DFT results

With PBEsol+D3, we obtain for Zn2CdHgTe2Se2 (C2) (remark: doubtful: it includes the strain energy of another functional's geometry) an energy of mixing from Zn2CdHgSe4 and Zn2CdHgTe4 in the I-42m structure of 7.838 meV/atom.

With DFT (LDA), we obtain for the (001) surface of Ca2WO5 (C2) (21.5 Å film) an electron affinity of 2.14 eV.

With optB88-vdW, we obtain for the point defect Zn_Al in Al2SiS (I-42d) (1-in-32 replacement) a net spin moment of the cell of 1 μB and a largest spin moment on one atom of 0.204 μB.

Calculations on the point defect H_i^{0} in Ti2InN (R3m) (28 atoms per supercell, pure elements as reference) with DFT (r2SCAN) yield a formation energy of -0.14 eV.